{"compound": "ordered CaSe0.8Te0.2 (001) surface", "space_group": "I4/m", "system": "6.0 Å film", "method": "GGA-PBEsol", "calculated smallest direct gap [eV]": 2.195}
{"compound": "CuInS2 (copper indium disulfide)", "space_group": "Pna21", "system": "(010) slab, 3.9 Å film", "method": "HISS", "calculated smallest direct gap [eV]": 2.720, "experiment": "bulk CuInS2 (tetragonal, I-42d): band gap = 1.5 eV (direct)"}
{"compound": "GaPtS (100) surface", "space_group": "P21", "system": "11.0 Å film", "method": "r²SCAN", "calculated smallest direct gap [eV]": 0.497}
{"compound": "Ag3Te", "space_group": "P63/mmc", "system": "(0001) surface, 4.7 Å film", "method": "HISS", "calculated smallest direct gap [eV]": 0.972}
{"compound": "ordered Rb0.2K0.8F", "system": "(110)-oriented film, about 11 Å thick ({321} on the underlying cubic axes), with Na for the outermost K", "method": "GGA-PBEsol", "calculated smallest direct gap [eV]": 4.551}
{"compound": "Y2CBr2", "space_group": "R-3m", "method": "rVV10", "calculated smallest direct gap [eV]": 0.903}
{"compound": "Pt3TeS2Se3", "space_group": "Cm", "system": "sheet, 1 layer", "method": "HSE06+D3(BJ)", "calculated smallest direct gap [eV]": 1.921}
{"compound": "SrSn2As2", "space_group": "R-3m", "method": "MGGAC", "remark": "doubtful: the gap is so narrow that the bands may be crossed or inverted", "calculated smallest direct gap [eV]": 0.186}
{"compound": "kaolinite H4Al2Si2O9", "method": "HSE06+D3", "calculated smallest direct gap [eV]": 7.169}
{"compound": "Tl2PdF6 (110) surface", "space_group": "Fm-3m", "system": "12.1 Å film", "method": "HSE03", "calculated smallest direct gap [eV]": 3.538}
{"compound": "BaSnO3 (barium metastannate)", "space_group": "R-3", "method": "HSE12", "calculated smallest direct gap [eV]": 5.371, "experiment": "BaSnO3 (cubic perovskite, Pm-3m): smallest direct gap = 3.5 eV (approximate)"}
{"compound": "In2Cs2As2O", "space_group": "C2/m", "method": "rVV10", "calculated smallest direct gap [eV]": 0.771}
{"compound": "CoPSe (cobalt phosphoselenide)", "space_group": "Pbca", "system": "(001) slab, 16.6 Å film", "method": "HSE12", "calculated smallest direct gap [eV]": 1.832}
{"compound": "TiP2O6F2", "space_group": "P-3", "system": "2D sheet, 2 layers", "method": "LDA+U", "calculated smallest direct gap [eV]": 3.488}
{"compound": "PtHf2Si2 (100) surface", "space_group": "P4/mbm", "system": "6.3 Å film", "method": "HSE03+SOC", "calculated smallest direct gap [eV]": 0.456}
{"compound": "AlGaBAs3 (010) surface", "space_group": "Imm2", "system": "11.3 Å film", "method": "HSE", "calculated smallest direct gap [eV]": 1.249}